First-principles data

monoclinic Sr2MnCO3F5 (P21/c); r2SCAN+U; effective mass of holes at 17° to the c-axis 4.7 mₑ; mh* along b 5.0 mₑ; hole effective mass at 17° from the a* axis 18 mₑ